Computed values

PW91 predicts that a neutral Si vacancy (site 2 of 4) in rhombohedral GeSi4 [R-3m] (30-site supercell, μ_Ge at the Ge-rich limit) (remark: doubtful: it includes the strain energy of another functional's geometry) has a formation energy of 3.5 eV.

r2SCAN+SOC gives zinc-blende tantalum carbide a density of states within about 0.2 eV of the Fermi level of 0.323 states/eV per atom and a mean Fermi velocity of 7.487 10⁵ m/s.

DFT-PBE gives CoNiGeSi [P21] a lattice constant a of 4.559 Å, a lattice constant b of 4.582 Å, a lattice constant c of 4.578 Å, a density of 7.585 g/cm³, a mean distance to the nearest neighbour of 2.351 Å and a β of the conventional cell of 90.93 °.

DFT-PBE predicts that Br substituting for Se in a sheet of GaSe (1 in 18) (remark: doubtful) has a net spin moment of the cell of 0.463 μB and a largest spin moment on one atom of 0.014 μB.

DFT-PBEsol gives rhombohedral LaNi2Si [R-3m] a formation energy of -0.7 eV per atom.

DFT (LDA) gives CdI2-type hafnium diselenide (remark: doubtful: the gap is so narrow that the bands may be crossed or inverted) a calculated band gap of 0.0 eV. Experiment gives it a band gap of 1.1 eV.

DFT-PBE predicts that a (111) film of La3Mg (roughly 12 Å in thickness, outermost La sites occupied by Ag) has a calculated band gap of 0.0 eV.

HSE03 predicts that tetragonal niobium oxyphosphate [P4/nmm] has a calculated band gap of 4.6 eV.

PET-OMat-S (machine-learned potential) predicts that Zr substituting for Hf in trigonal HfTaNbC3 [P-3m1] (1-in-6 replacement) has a substitution energy of 0.2 eV.

HSE06@PBE predicts that B3 zinc oxide has a calculated widest gap near the Fermi level of 2.349 eV and a calculated gap between filled and empty levels of 2.349 eV. In experiments on it, the band gap is 3.27 eV (zinc blende).

PET-OMat-S+D3(BJ) (machine-learned potential) predicts that a sheet of Sn3S5Se [Cm] (1 layer) has a cleavage energy of 0.3 J/m².

DFT (LDA) gives NbWO4 [Cmmm] a lattice constant a of 6.942 Å, a lattice constant b of 6.998 Å, a lattice constant c of 2.752 Å, a density of 8.462 g/cm³, a mean distance to the nearest neighbour of 1.980 Å and a shortest distance between two atoms of 1.948 Å.

PBE+D3(BJ) predicts that rhombohedral AuGaS2 [R3m] has a density of states within about 0.2 eV of the Fermi level of 0.227 states/eV per atom.

DFT (r2SCAN) gives a sheet of GeSb2Se4 a calculated widest gap near the Fermi level of 0.259 eV and a calculated gap between filled and empty levels of 0.259 eV.

rev-vdW-DF2 gives a sheet of orthorhombic SnGePCl [Pmn21] (2-layer stack) a calculated band gap of 1.0 eV.

PBE+D3(BJ) predicts that a (11-20) film of CdSnSb2 (around 7 Å in thickness, indices relative to the ordered structure's axes) (remark: doubtful: the k-mesh, or the interpolation on it, may be too coarse) has a density of states within about 0.2 eV of the Fermi level of 0.538 states/eV per atom.

PET-MAD-S 1.6 (machine-learned potential) predicts that the (11-20) facet of trigonal CdHgTe2 [P3m1] (film thickness 6.9 Å) has a surface energy of 0.2 J/m².

PBE+D3(BJ) predicts that a neutral K vacancy (site 2 of 2) in monoclinic K4NaCl5 [C2/m] (30-atom cell, μi = μi(pure element)) (remark: doubtful: it includes the strain energy of another functional's geometry) has a formation energy of 5.4 eV.

MS2 gives the (010) surface of SnGe3Te4 [Cm] (10.6 Å film) an ionization potential of 4.7 eV.

DFT (LDA) predicts that the neutral B interstitial in rhombohedral HfNbCN [R3m] (28-atom simulation cell) has a density of states within about 0.4 eV of the Fermi level of 0.313 states/eV per atom.

hybrid DFT (HSE06) predicts that Sb substituting for Mg in hexagonal MgZnSe2 [P63mc] (x_Sb = 25%) (remark: doubtful: the moment doesn't fit the electron count, so bands are partly filled on this k-mesh) has a calculated widest gap near the Fermi level of 0.290 eV, a calculated gap between filled and empty levels of 0.000 eV, a net spin moment of the cell of 0.625 μB and a largest spin moment on one atom of 0.148 μB.

MS2 predicts that the (001) facet of alpha-aluminum (film thickness 8.0 Å) (remark: doubtful: it includes the strain energy of another functional's geometry) has a surface energy of 1.1 J/m². In experiments on Al (fcc, Fm-3m), the mean surface energy is 1.14 J/m².

vdW-DF-cx gives the (10-10) facet of hexagonal TiPdGe [P-62m] (film thickness 3.8 Å) (remark: doubtful: it includes the strain energy of another functional's geometry) a surface energy of 2.0 J/m².

DFT (r2SCAN) predicts that the (10-10) facet of rhombohedral CaMgS2 [R-3m] (film thickness 6.7 Å) has a calculated band gap of 2.3 eV.